r2SCAN run on N2ScY (C2, #5), -2% (010) biaxial strain finished: longest Y–neighbour distance in the first coordination sphere = 2.415 Å, strain component in the direction normal to (010) = 1.050 %
TASK run on Al3Ti2W (Amm2, #38), with the lattice vectors of WTi2Si3 finished: D(E) averaged from about 0.2 eV below to about 0.2 eV above EF = 0.657 states/eV per atom
SevenNet-l3i5 (machine-learned potential) run on Mn3Pb (P63/mmc, #194), under an applied pressure of 2 GPa finished: Voigt–Reuss–Hill shear modulus = 63.57 GPa, Hill-averaged Young's modulus = 152.8 GPa, elastic constant C11 = 184.7 GPa, elastic constant C12 = 71.67 GPa, elastic constant C13 = 28.71 GPa, elastic constant C33 = 153.6 GPa
r2SCAN run on SiSrZn (Pnma, #62) finished: heat of formation = -0.4 eV atom⁻¹
SevenNet-0+D3(BJ) (machine-learned potential) run on I2S2Zr (P-1, #2), +1% (001) biaxial strain finished: E_strained − E_unstrained = 0.856 meV per atom, ⟨σ∥⟩ (tension positive) = 0.473 GPa
HSE06 run on Al2As2Ga3N3 (C2, #5), -3% (001) biaxial strain finished: V/N = 14 A^3/atom
HSE06+D3(BJ) run on C3H5N3O8 (Cmc21, #36) finished: heat of formation = -0.3 eV atom⁻¹
AM05 run on V4W3 (I4/mmm), +3.6% shear strain between [110] and [001] finished: D(E) averaged from about 0.2 eV below to about 0.2 eV above EF = 0.979 states/eV per atom
rVV10 run on Mo3S7SeV (Cm, #8) finished: V/N = 19 A^3/atom
PBEsol run on BrF2Na (R-3m, #166) finished: calculated smallest valence-to-conduction band gap at the same k-point = 1.565 eV
r2SCAN run on CrPd4Ti (C2/m, #12) (remark: not the ground state; doubtful) finished: Voigt–Reuss–Hill shear modulus = 55.42 GPa, Hill-averaged Young's modulus = 149.7 GPa, Poisson's ratio (Hill) = 0.350, polycrystalline longitudinal sound velocity = 4.964 km s⁻¹, polycrystalline shear wave velocity = 2.382 km s⁻¹, Debye characteristic temperature from elastic data = 324.1 K
r2SCAN+D3(BJ) run on Ga3In5S8 (P3m1, #156) finished: heat of formation = -0.7 eV atom⁻¹
PBEsol+D3 run on K4NaLiB2P4 (Cm), at 3 GPa finished: V/N = 22 A^3/atom
mBEEF run on AlMo12Ti (P2/m, #10) finished: D(E) averaged from about 0.4 eV below to about 0.4 eV above EF = 0.608 states/eV per atom
PBEsol run on FeW4 (I4/m, #87) finished: calculated electronic band gap = 0.0 eV
PBEsol run on Bi2Sb2Se3Te3 (Pm, #6) finished: D(E) averaged from about 0.2 eV below to about 0.2 eV above EF = 0.151 states/eV per atom
HSE06 run on Mn2MoN (P-6m2) (remark: doubtful: it includes the strain energy of another functional's geometry) finished: heat of formation = 0.5 eV atom⁻¹
HSE06 run on Al3MoSc2Ti2 (I-4m2, #119) finished: heat of formation = -0.4 eV atom⁻¹
LAK run on GaN5Sc4 (I4/m, #87) (remark: doubtful: it includes the strain energy of another functional's geometry) finished: heat of formation = -1.7 eV atom⁻¹
PET-OMat-S (machine-learned potential) run on TaTiW6 (P4/mmm, #123) finished: elastic constant C44 = 83.44 GPa, Poisson's ratio (Hill) = 0.346, polycrystalline longitudinal sound velocity = 4.692 km s⁻¹, polycrystalline shear wave velocity = 2.274 km s⁻¹, Debye characteristic temperature from elastic data = 300.1 K
BEEF-vdW run on Bi2CdLa2O2Zn (P-4m2, #115) finished: lowest q = 0 optical phonon frequency ν_opt (minus sign if imaginary) = 24.47 cm-1
GW (G₀W₀@PBEsol) run on Cu6F8Sr (R-3, #148), +0.75% (0001) biaxial strain finished: calculated smallest valence-to-conduction band gap at the same k-point = 1.444 eV
r2SCAN run on GePt4Si2SnZr4 (Pm, #6), +2.4% uniaxial strain parallel to [001] (remark: doubtful) finished: me* = 1.10 m₀
MEAM (force field) run on Co2Fe2Ni3 (Imm2, #44) finished: lowest q = 0 optical phonon frequency ν_opt (minus sign if imaginary) = 45.95 cm-1